Calculations on the (211) face of Ru₃Ta (space group Pm3̄m) with r2SCAN yield a vacuum work function of 4.42 eV.

Calculations on the (221) face of Sn₅Ba₃ (space group Cmcm) with PBEsol yield a vacuum work function of 2.72 eV.

With r2SCAN+rVV10, we obtain for the (010) face of CaGe (space group Cmcm) a vacuum work function of 2.09 eV.

Calculations on the (130) face of ScGeSi (space group Cmcm) with r2SCAN yield a vacuum work function of 4.14 eV.

With r2SCAN, we obtain for the (210) surface of TmRuZn (space group Pnma) a vacuum work function of 3.97 eV.

With r2SCAN, we obtain for the (101) face of MoNbB (space group Cmcm) a vacuum work function of 4.53 eV.

Calculations on the (101̄0) face of InY₃ (space group P6₃/mmc) with PBEsol yield a vacuum work function of 3.59 eV.

Calculations on the (112) face of Pd₂Ti (space group I4/mmm) with r2SCAN yield a vacuum work function of 4.09 eV.

With r2SCAN, we obtain for the (221) face of Ba₃Ge₅ (space group Cmcm) a vacuum work function of 2.31 eV.

With r2SCAN, we obtain for the (101̄0) face of Co₃Mo₂Si Laves phase a vacuum work function of 4.68 eV.

With r2SCAN, we obtain for the (101̄4) face of MgY₂O (space group R3̄m) a vacuum work function of 3.07 eV.

Calculations on the (101) face of titanium tritelluride (TiTe₃) (space group P2₁/m) with optB86b-vdW yield a vacuum work function of 4.82 eV.

With r2SCAN, we obtain for the (111) face of Pd₇Ti₃ (space group P4/mmm) a vacuum work function of 4.40 eV.

With r2SCAN, we obtain for the (110) face of Ir₅FeMg₂B₂ (space group P4/mbm) a vacuum work function of 4.32 eV.

With r2SCAN, we obtain for the (310) face of Pd₄CaSb₂ (space group P4₂/mnm) a vacuum work function of 4.11 eV.

Calculations on the (100) surface of Mg2Pd5Sn (space group Pbam) with r2SCAN yield a vacuum work function of 4.22 eV.

Calculations on the (010) face of Ni₅Co₂ (space group C2/c) with r2SCAN+rVV10 yield a vacuum work function of 4.84 eV.

With r2SCAN, we obtain for the (10-2) surface of Fe3Ni6Ga (space group P21/m) a vacuum work function of 4.59 eV.

Calculations on the (101) face of Sc₂SiTe (space group I4₁/amd) with r2SCAN+rVV10 yield a vacuum work function of 4.15 eV.

With r2SCAN+rVV10, we obtain for the (130) face of Sc₃PN (space group Cmcm) a vacuum work function of 3.19 eV.

With r2SCAN, we obtain for the (115) face of Al₄Cu₁₅Ge (space group P4/mmm) a vacuum work function of 4.87 eV.

With r2SCAN+rVV10, we obtain for the (112) face of La₄Sb₂O (space group I4/mmm) a vacuum work function of 3.02 eV.

Calculations on the (101̄0) face of beryllium (Be) (space group P6₃/mmc) with r2SCAN+rVV10 yield a vacuum work function of 4.56 eV. Experiment gives Be (P63/mmc) a work function of 5 eV (photoelectric effect).

With r2SCAN, we obtain for the (20-1) surface of Hf3CoGe3 (space group C2/m) (no spin) a vacuum work function of 3.52 eV.

With r2SCAN, we obtain for the (111) face of Al₂RhLi (space group Fm3̄m) a vacuum work function of 3.33 eV.

With r2SCAN+rVV10, we obtain for the (023) face of Zr₄GeC₂ (space group Cmcm) a vacuum work function of 3.60 eV.

Calculations on the (111) face of WTaB (space group Fmmm) with r2SCAN yield a vacuum work function of 3.78 eV.

With r2SCAN, we obtain for the (112) face of ZrAl3-type TlPd₃ (space group I4/mmm) a vacuum work function of 4.48 eV.

With r2SCAN+rVV10, we obtain for the (112) surface of Y3Pd4Ga7 (space group C2/m) a vacuum work function of 4.09 eV.

With r2SCAN, we obtain for the (100) surface of Ce2NiRu (space group P21/c) (no spin) a vacuum work function of 2.91 eV.

With r2SCAN, we obtain for the (101̄) face of VTa₂C₃ (space group C2/m) a vacuum work function of 3.76 eV.

With r2SCAN, we obtain for the (10-10) surface of ZnTi3N2 (space group P63/mmc) a vacuum work function of 3.35 eV.